r2SCAN+D3(BJ) run on ordered WS0.5Se1.5 (Cm, #8) finished: density = 8.848 g/cm³, mean distance to the nearest neighbour = 2.467 Å, lattice constant a = 26.48 Å, lattice constant b = 3.266 Å, lattice constant c = 5.653 Å, β of the conventional cell = 102.2 °
DFT (r2SCAN) run on AlLa2NiO6 (R-3, #148) finished: density = 6.856 g/cm³, mean distance to the nearest neighbour = 2.018 Å, lattice constant a = 5.419 Å, lattice constant c = 13.13 Å, mean distance from the Ni site to its 6 nearest neighbours = 1.949 Å
DFT (r2SCAN) run on As6B4BiGa4Sb (Pm, #6) finished: density = 5.824 g/cm³, mean distance to the nearest neighbour = 2.215 Å, lattice constant a = 6.589 Å, lattice constant b = 3.807 Å, lattice constant c = 12.72 Å, β of the conventional cell = 99.98 °
hybrid DFT (HSE06) run on Ag2PbSe2SiTe2 (C2, #5) finished: density = 6.208 g/cm³, mean distance to the nearest neighbour = 2.515 Å, lattice constant a = 11.10 Å, lattice constant b = 7.427 Å, lattice constant c = 7.040 Å, β of the conventional cell = 127.2 °
rVV10 run on C30H12S4 (P-1, #2) finished: density = 1.603 g/cm³, mean distance to the nearest neighbour = 1.273 Å, lattice constant a = 9.154 Å, lattice constant b = 10.38 Å, lattice constant c = 13.09 Å, mean distance from the S site to its first shell of neighbours = 1.713 Å
DFT (r2SCAN) run on CuGe2PtSr (I-4m2, #119) finished: density = 8.462 g/cm³, mean distance to the nearest neighbour = 2.665 Å, lattice constant a = 4.323 Å, lattice constant c = 10.32 Å, mean distance from the Pt site to its 4 nearest neighbours = 2.499 Å
hybrid DFT (HSE06) run on Cd2Pb3Te5 (R-3m, #166) finished: density = 7.754 g/cm³, mean distance to the nearest neighbour = 3.132 Å, lattice constant a = 4.487 Å, lattice constant c = 54.70 Å, mean distance from the Te site to its 6 nearest neighbours = 3.170 Å
DFT (r2SCAN) run on As2CoMo (P63/mmc, #194) finished: density = 8.538 g/cm³, mean distance to the nearest neighbour = 2.408 Å, lattice constant a = 3.443 Å, lattice constant c = 11.55 Å, mean distance from the Mo site to its 8 nearest neighbours = 2.646 Å
DFT (r2SCAN) run on C4Hf5N (R-3m, #166) finished: density = 12.84 g/cm³, mean distance to the nearest neighbour = 2.283 Å, lattice constant a = 3.270 Å, lattice constant c = 39.97 Å, mean distance from the N site to its 6 nearest neighbours = 2.333 Å
DFT (r2SCAN) run on ordered Hf1.5Ti0.5CSe (P-3m1, #164) finished: density = 10.44 g/cm³, mean distance to the nearest neighbour = 2.383 Å, lattice constant a = 3.395 Å, lattice constant c = 24.40 Å, mean distance from the Se site to its 6 nearest neighbours = 2.730 Å
DFT (r2SCAN) run on Au4TeSe5 (I4/m) finished: density = 10.19 g/cm³, lattice constant a = 8.723 Å, lattice constant c = 5.612 Å, mean distance from the Au site to its 6 nearest neighbours = 2.756 Å
DFT (PBEsol) run on Fe2AlGe (Fmm2), spins alternating (010) planes finished: density = 7.702 g/cm³, mean distance to the nearest neighbour = 2.426 Å